Computed values

beta-lead(II) oxide (space group No. 57), sheet, 1-layer | rev-vdW-DF2 | ionization potential 4.93 eV